Calculations on Hf-site Zn near the a-HfO2/a-InGaZn4O7 interface (site in the amorphous HfO2 film, 2.5 Å off interface 1, CN = 7 (O)) with HSE06 (remark: one site in one model; shallow levels aren't counted) yield a most stable defect charge state with the Fermi energy at the amorphous InGaZn4O7 valence-band edge of 2 e and a q at EF = E_CBM of amorphous InGaZn4O7 of -2 e.